DFT results

Q: What does optB86b-vdW give for Nb3RuCN2 (space group Immm)?
A: The calculated band gap E_g is 0.00 eV.

Task: estimate the DFT-LDA result for PbGe4S2Se3 (space group R3m).
Answer: calculated minimum vertical band gap 0.301 eV